Computed values

## GaAl7N8 (Cm), O on N's site, an ordered alloy, on the 4b site with 3 Al + 1 Ga neighbours at a mean 1.90 Å
r2SCAN results
remark: this charge state isn't settled
Bader charge of the O atom (defect charge +1): -1.69 e
Bader charge of the O atom (defect charge -1): -1.80 e